Simulation summary

| Crystal | Case | Functional | Remark | Result |
|---|---|---|---|---|
| amorphous InGaZnO4 surface carrying 6.9 × 10¹⁴ OH/cm² | band of the O-H stretch of OH bonded to Ga (one mode per cell) at the reacting site before the step O-H* + Si(OEt)4 → O-Si(OEt)3* + EtOH, 1.2 nm² per periodic cell | DFT-PBEsol | not checked against measurements; one small patch, and a learned potential made the glass; rough, from few k-points | total in-plane IR intensity per cell (both components added) 14 km/mol |
| (NH2 + H)/Si(100)-(2×1) with one pair on every dimer and all pairs oriented alike along the row | band of the Si-N stretch of NH bonded to Mo and Si (mixed with the Mo-N stretch of NH bonded to Mo and Si; the higher in wavenumber of 2 such; one mode per cell) at the reacting site after the step N-H* + MoO2Cl2 → N-MoO2Cl* + HCl, 1.2 nm² per periodic cell | DFT-PBEsol | not checked against measurements; the product may have lower forms | IR band intensity per simulation cell (electric field along the surface normal) 78 km/mol |